formula  symmetry  functional  remark  result
F-43m AlSb(110) on Fm-3m LiI(110), fit 3  -  r²SCAN+rVV10 with HSE06 band edges  -  valence-band edge of the film above that of the substrate 2.23 eV; conduction-band edge of the film above that of the substrate -1.18 eV
Lu2Si2O7(110)/Sr3P2O8(0001)  -  r²SCAN+rVV10 with HSE06 band edges  -  valence-band edge of the film above that of the substrate 0.891 eV; conduction-band edge of the film above that of the substrate 0.0815 eV
Ti8Sr7BaO24  Pm-3m  r²SCAN  -  shear modulus 120 GPa; Young's modulus (Y) 298 GPa
Ir2ZnSi  P4/mmm  r²SCAN  -  ΔEf -0.49 eV atom⁻¹
Co7Fe3 (201) surface  C2/m  r²SCAN  -  E_surf 2.70 J m⁻²
two-layer CrP2S7 slab  -  r²SCAN+rVV10  this method failed a lab check: work of separation  work of adhesion (Wad) 0.160 J m⁻²
Cr(110) on MgF2(101) (rutile structure)  -  r²SCAN+rVV10  -  equilibrium interfacial distance d0 1.92 Å
β-(InxGa1−x)2O3 (x = 0.125)/β-(AlxGa1−x)2O3 (x = 0.125) interface on a (001) β-In0.25Ga1.75O3 substrate  -  a dielectric-dependent hybrid with spin–orbit coupling  -  conduction-band edge of the second layer above that of the first layer 0.282 eV; calculated band gap of the first layer 4.74 eV; calculated band gap of the second layer 4.96 eV
InI(010)/BaZrO3(100)  -  r²SCAN+rVV10  -  ideal work of separation (W_sep) 0.547 J m⁻²; shortest interfacial contact distance 2.55 Å; interface dipole barrier 0.647 eV
Cu3ScO6  C2/m  r²SCAN  -  magnetic moment per atom 0.00 μB per atom
TiTe2(0001)/La2Pd2O5(100)  -  r²SCAN+rVV10  this method failed a lab check: work of separation  ideal work of separation (W_sep) 0.414 J m⁻²
Al0.25Ga0.75As0.25Sb0.75/In0.8125Al0.0625Ga0.125As on In0.8125Ga0.1875As(001)  -  HSE06 with spin–orbit coupling  -  conduction-band edge of the second layer above that of the first layer -0.871 eV; valence-band edge of the first layer above that of the second layer 0.439 eV; calculated band gap of the first layer 0.923 eV; calculated band gap of the second layer 0.492 eV